First-principles data

compound	symmetry	system	method	remark	result
gaseous AlH3(OH2)	-	name: aquatrihydridoaluminium	ωB97M-V//ωB97X-D3(BJ)	-	H 1s share of the orbital emptied by vertical ionization 70 %; Al 3p share of the orbital emptied by vertical ionization 24 %; root-mean-square radius of the orbital emptied by vertical ionization 1.7 Å
Ru self-diffusion along the coincidence interface of Ru(0001) with TiN(001)	-	domain-matched at 16:11 surface unit cells, 4.3° twist, TiN carrying strains of 3.1% and -0.2%	r²SCAN	this method missed its lab check; an idealized interface	formation energy of the Ru vacancy 0.50 eV; formation energy of the Ru self-interstitial 3.86 eV
Al(CH3)2ClF adspecies on the Al termination of Al3Ti(110)	-	-	rev-vdW-DF2	this method missed its lab check	formation energy (against Al(s), CH4(g), HCl(g), HF(g) and H2(g)) -2.98 eV
Ti(C2H5)Br3 dissociation into TiBr3 and C2H5 on the Al-terminated (110) surface of γ-TiAl	-	-	harmonic transition-state theory on rev-vdW-DF2	this method missed its lab check on barriers	log10 of the forward rate constant in s⁻¹ (200 °C) 6.8; log10 of the forward rate constant in s⁻¹ (300 °C) 8.0; log10 of the forward rate constant in s⁻¹ (400 °C) 8.9; log10 of the backward rate constant in s⁻¹ (300 °C, per site at unit coverages) 8.9
Cu_n (n = 5) on an α-cristobalite SiO2(101) slab with 4.9 surface Si-H bonds per nm²	-	lowest-energy structure found, unreacted with the surface	PBEsol	the same calculation in r2SCAN+rVV10 missed its lab check; rests on an intact structure that is metastable against reacting with the surface; the program warned about an electronic state; a cluster changed between flat and heaped in this method; the flat form may be barely stable, or a saddle; the flat form isn't level	binding energy per atom against isolated adatoms (positive if bound) 2.09 eV; energy to detach one atom as an isolated adatom 2.56 eV; energy per atom relative to the bulk metal 1.77 eV; binding energy per atom against free atoms (positive if bound) 2.31 eV; energy to split into adsorbed clusters of 3 and 2 atoms 2.63 eV
InGaZnO4	P2/m	N on O's site next to W on In's site, with its cations ordered, in its lowest form at each charge	HSE06	not checked against measurements	change in formation energy at a hydrostatic volume change of -1.5% (charge +2, Fermi level at the valence band top) 77 meV; change in formation energy at a hydrostatic volume change of +1.5% (charge +2, Fermi level at the valence band top) -84 meV; change in formation energy at -2% biaxial strain in the (001) plane (charge +2, Fermi level at the valence band top) -460 meV; change in formation energy at +2% biaxial strain in the (001) plane (charge +2, Fermi level at the valence band top) 475 meV; change in formation energy at -1% strain under uniaxial stress along [100] (charge +2, Fermi level at the valence band top) -51 meV; change in formation energy at +1% strain under uniaxial stress along [100] (charge +2, Fermi level at the valence band top) 48 meV
surface reaction CH2CCCHCHCH* + O* ⟶ CH2CCCHCHC* + OH* on the Rh(211) slab	-	-	optB88-vdW//rev-vdW-DF2	the same calculation in rev-vdW-DF2 missed its lab check	activation barrier from the separately adsorbed reactants 1.23 eV
the reaction 1/2 [RuF5]2(g) + 5/2 HCHO(g) → Ru(s) + 5/2 CO(g) + 5 HF(g)	-	-	r²SCAN+rVV10//rev-vdW-DF2	this method missed its lab check, putting depositions too far uphill	electronic reaction energy -1.81 eV; reaction free energy with each gas at 1 bar (200 °C) -4.96 eV; reaction free energy with each gas at 1 bar (300 °C) -5.58 eV; reaction free energy with each gas at 1 bar (400 °C) -6.20 eV
reaction MoH2Cp2* + O* → MoH2(Cp)* + cyclo[CH(O)CHCHCHCH]* on Mo(110)	-	-	r²SCAN+rVV10//rev-vdW-DF2	this method puts whole depositions too far uphill	reaction energy (each species adsorbed separately) -0.40 eV
beryllium telluride	F-43m	glide on (001) with slip vector 1/2[110], slip between atomic layers separated by 1.42 Å	HSE06 on r²SCAN geometries	not checked against measurements	unstable stacking fault energy (relaxed only along the normal) 2367 mJ/m²
elementary step Ir(acac)2* + O* → Ir(CH3C(O)CC(CH3)O)(acac)* + OH* over Ir(111)	-	acac: acetylacetonate	r²SCAN+rVV10//rev-vdW-DF2	this method puts whole depositions too far uphill	reaction energy (each species adsorbed separately) -0.54 eV
copper dialuminide	I4/mcm	F_i center	PBEsol + defect scattering theory	not checked against measurements	residual resistivity in the dilute limit (averaged over directions) 4.24 μΩ cm per at.%
LaF3(0001)	-	reaction La(dmae)* + 2 F* → La vacancy + LaF2(dmae)(g) (dmae = 2-dimethylaminoethoxide) at a top La atom (originally bonded to 9 F), 1.33 nm² cell	rev-vdW-DF2//r²SCAN+rVV10	not checked against measurements	desorption energy of the etch product 5.52 eV
B19 WIr	Pmma	r2SCAN-relaxed structure, b < a < c	PBEsol	-	ballistic conductance per area (across the (001) plane) 0.797 ×10¹⁵ S/m²; ballistic conductance per area (across the (100) plane) 1.02 ×10¹⁵ S/m²; ballistic conductance per area (across the (010) plane) 1.01 ×10¹⁵ S/m²; ballistic conductance per area (across the (110) plane) 1.06 ×10¹⁵ S/m²; ballistic conductance per area (across the (101) plane) 0.964 ×10¹⁵ S/m²; ballistic conductance per area (across the (011) plane) 0.996 ×10¹⁵ S/m²
NCH2CH2N adsorbed on NiAl(110) exposing both Al and Ni atoms	-	-	rev-vdW-DF2	this method missed its lab check	formation energy (against NH3(g), CH4(g) and H2(g)) 1.84 eV
non-crystalline HfO2 with 6.7 surface OH groups per square nanometer	-	reaction Ru(tmm)(CO)3 → Ru(tmm)(CO)2* + CO (Ru(tmm)(CO)3 = tricarbonyl(trimethylenemethane)ruthenium) at a full inhibitor layer of aniline (bound by aniline + OH* → C6H6N* + H2O; 4.2 per nm²), less one molecule per cell,, A = 1.19 nm² per cell	HSE06-D3(BJ)//r²SCAN+rVV10	not checked against measurements; one patch of a glass that a learned potential made	reaction energy (from the separated reactants to the separated products) 1.61 eV
amorphous Al2O3 with 7.2 OH per nm²	-	reaction Mo(CO)6 → Mo(CO)5* + CO at a full inhibitor layer of methanethiol (bound by MeSH + OH* → CH3S* + H2O; 4.5 per nm²), less one molecule per cell,, 1.11 nm² cell	HSE06-D3(BJ)//r²SCAN+rVV10	not checked against measurements; from a constrained structure, not a true saddle; one patch of a glass that a learned potential made; the slab has a lower form	transition-state energy (relative to the separated reactants) 1.62 eV; activation barrier (from the adsorbed state) 2.46 eV
β-silicon nitride	-	Cr hopping between interstitial positions, path: the lowest for long-range travel along one line, charge +2	r²SCAN	the supercell may bias an open shell's anisotropy; not checked against measurements	slope of the migration barrier with tensile biaxial strain in the (001) plane -33 meV/%; slope of the migration barrier with tensile strain under uniaxial stress along [100] (minimum over orientations) -41 meV/%; slope of the migration barrier with tensile strain under uniaxial stress along [100] (maximum over orientations) 32 meV/%
AlN(10-10) with NH2 and H coadsorbed one per site on all first-layer Al and N atoms respectively	-	band of the symmetric N-H stretch of weakly hydrogen-bonded NH2 bonded to Al (3 modes per cell) at the reacting site before the step N-H* + Hf(NEtMe)4 → N-Hf(NEtMe)3* + HNEtMe, in-plane cell area of 0.9 nm²	r²SCAN+rVV10	-	mean length of the stretching bonds 1.015 Å; Cartesian force constant between the bond's two atoms (along the bond) 40.4 eV/Å²; hydrogen-bond length from H to N 2.23 Å
isolated neutral Tc–Hf diatomic system	-	lowest electronic state found, relative to the separated-atom limit	scalar-relativistic PBE0	not checked against measurements; lacks spin-orbit coupling, which matters here	interaction energy (1.8 Å apart) -1.870 eV; interaction energy (2 Å apart) -3.729 eV
LaAu2	P6/mmm	r2SCAN structure	r²SCAN + SOC	the lattice has imaginary phonons at 295 K in one or more functionals	product ρλ of resistivity and mean free path (constant mean free path, along a) 11.5 ×10⁻¹⁶ Ω m²; product ρλ of resistivity and mean free path (constant mean free path, along c) 19.2 ×10⁻¹⁶ Ω m²; product ρλ of resistivity and mean free path (constant mean free path, from the conductivity's mean over directions) 13.3 ×10⁻¹⁶ Ω m²
bare Au(111)	-	ordered monolayer of the carboxylic acid C9H18O2 (R-COOH → RCOO* + ½ H2, R = octyl), 3.92 molecules per nm², 2 per cell	r²SCAN+rVV10 on rev-vdW-DF2 geometries	this kind of calculation missed its lab check; such changes were mostly too negative; without the herringbone reconstruction	change in work function on coating -0.75 eV
isolated slab with 2 metal-atom layers built from bulk ferroelectric Pca21 Hf0.5Zr0.5O2 in the (001) orientation	-	c-axis polarization, alternating hafnium and zirconium planes, uptake of 2 H2O per face, negative face gaining 1 H⁺ from the positive face, both per 26 Å² cell	HSE06 on r²SCAN+rVV10 geometries	not checked against measurements; sensitive to the arrangement of H; the k-mesh can miss a band edge	ionisation energy (polarization's positive face) 6.81 eV; ionisation energy (polarization's negative face) 6.95 eV; electron affinity (polarization's positive face) 0.92 eV; electron affinity (polarization's negative face) 1.06 eV; calculated band gap (counting any surface states) 5.89 eV
[Nb(O2)3(H2O)]− in water	-	roughly capped octahedral, singlet, ligand bound by 6 O; ligand, in any protonation state: peroxide	B3LYP-D4/C-PCM with 12 explicit outer waters	-	mean bond length from Nb to the ligand's O 1.986 Å; mean bond length from Nb to water 2.157 Å; number of hydrogen bonds donated to the outer waters 2; number of hydrogen bonds accepted from the outer waters 7
hexagonal boron nitride	-	Vac_B-H_i, at the measured lattice, charge 0, spin 1, about C2v symmetry, nucleus: N with 3 B at 1.44 to 1.45 Å, 2.36 Å from the atom with the most spin, mean of 2 alike, the lower in isotropic coupling's size of 2 such	HSE06	-	principal ¹⁴N hyperfine value (smallest in size) 5.17 MHz; principal ¹⁴N hyperfine value (middle in size) 5.18 MHz; principal ¹⁴N hyperfine value (largest in size) 9.70 MHz; core-polarization part of the isotropic ¹⁴N hyperfine coupling -1.27 MHz
isolated neutral Mg–Nb diatomic system	-	lowest electronic state found, relative to the separated-atom limit	scalar-relativistic LDA	not checked against measurements	interaction energy (1.8 Å apart) 3.926 eV; interaction energy (2 Å apart) 1.308 eV; interaction energy (2.2 Å apart) -0.028 eV; interaction energy (2.4 Å apart) -0.650 eV; interaction energy (2.6 Å apart) -0.888 eV
the aqueous cleavage of the Si-O bond of Si(OH)3-OAl(OH)3⁻ (a cluster model of a silicate of Al) by water	-	3 further explicit waters, in pure water, associative path	r²SCAN-D4/SMD//B3LYP-D4	this method missed its lab check; includes the metal's uptake of water; the metal may hold too few waters; forms with a further bridge, which can be much lower, were left out	Gibbs energy of the reactant complex relative to the separated reactants (25 °C) -11.6 kJ/mol; Gibbs energy of the first transition state relative to the separated reactants (Si-O forms and 2 H transfers, 25 °C) 92.3 kJ/mol; Gibbs energy of the intermediate relative to the separated reactants (adduct, 25 °C) 52.1 kJ/mol; Gibbs energy of the second transition state relative to the separated reactants (Si-O breaks, 25 °C) 54.0 kJ/mol; Gibbs energy of the product complex relative to the separated reactants (25 °C) 8.4 kJ/mol
bare W(110)	-	N atom (in C5H16NSi2; bonded to H and 2 Si, and to W of the surface) of reacted SiMe3(NHSiMe3) (split into C5H16NSi2 (on W) and CH3 (on W)), coverage 0.88 per nm²	PBEsol ΔSCF on r²SCAN+rVV10 geometries	its lab check passed, but had no case like this; other products may be lower	core-level N 1s binding energy (from the Fermi level, calibrated to one measured line) 398.36 eV
Si3H8_ad → SiH3SiH2SiH2_ad + H_ad on IrSi (011) (Si-terminated, axes b < a < c)	-	-	r²SCAN+rVV10//rev-vdW-DF2	not checked against measurements; an adsorbate has partly split	reaction energy (each species adsorbed separately) -2.53 eV
RuO4 adsorbate on Si(111) with a complete Si–CH3 termination layer	-	associative (non-dissociative) adsorption at 0.87 nm⁻²	r²SCAN+rVV10	not checked against measurements; the gap nearly closes, so it's sensitive to the cell and method; at best metastable, as a reacted form is lower in r2SCAN+rVV10	adsorption energy (negative if bound) -0.58 eV
SnO2 (P42/mnm) at a substitutional Mo doping level of 5.7×10²⁰/cm³ (2.08% of Sn positions)	-	neutral dopants arranged periodically, fixed undoped r2SCAN cell, without spin-orbit interaction	r²SCAN	not checked against measurements; dopant states pin the Fermi level, so the carrier count is an estimate	magnetic moment per dopant 1.92 μB; magnetic moment on Mo 1.61 μB; magnetic moment on Mo's neighbors 0.01 μB
Si-terminated fluorite CoSi2(111) / 7 atomic planes of N-terminated rock-salt TaN(111) / Si-terminated fluorite CoSi2(111) junction	-	stack listed bottom to top, 9:13:9 surface unit cells, maximum strain 0.4%, twist between close-packed rows of successive crystals 14° then 14°, leads aligned	r²SCAN + Landauer transport	this method missed its lab check on sharp joins of pure metals; an idealized interface; may not be converged	specific resistance 8.68 fΩ m²; mean electron reflection probability 87.8 %; Landauer conductance per area 0.1011 ×10¹⁵ S/m²